With HSE12s, we obtain for Y$_7$ScSi$_8$ in C2/m (well-separated dopants) (remark: doubtful: it includes the strain energy of another functional's geometry) a pair binding energy (negative = bound) of -0.004 eV.